First-principles data

Compound, Case, Functional, Lowest Wiberg bond order from Fe to the ligand's phenolic O, Highest Wiberg bond order from Fe to the ligand's phenolic O, WBI for the Fe–O_water bond
aqueous [Fe(C6H4O2)2(H2O)2]⁻, "distorted octahedral, sextet, ligand bound by 4 phenolic O; ligand, in any protonation state: catecholate", ωB97M-V/SMD//B3LYP-D4 with no outer waters, 0.35, 0.39, 0.14